Calculated properties

We ran r²SCAN on BaIn2O4 (P21/m) and found that its ΔHf is -2.2 eV per atom.
We ran rVV10 on C12H24N2Se2 (P-1) and found that its ΔHf is -0.2 eV per atom.
We ran HSE on CrRhPtPd (P4mm) (-3% biaxial strain in the (100) plane) and found that its magnetic moment per atom is 0.0 μB per atom.
We ran r²SCAN+SOC on Bi1 Nb2 Ni1 (No. 11) (+1% (010) biaxial strain) and found that its electronic DOS in a window of about ±0.2 eV centered on the Fermi energy is 0.827 states/eV per atom, its strain energy is 1.292 meV atom⁻¹ and its average in-plane stress (tensile positive) is 0.987 GPa.